DFT results

Crystal, Space group, System, Theory, Result
zirconium tin sulfide ZrSnS4, Cmmm, -, PBE, DOS within ~0.2 eV of E_F 0.122 states/eV per atom
NiCuAl, F-43m, on the lattice of PtCuAl, r2SCAN, DOS within ~0.2 eV of E_F 0.520 states/eV per atom; ⟨v_F⟩ 6.746 10⁵ m/s; largest single-site spin moment (m_max) 0.000 Bohr magnetons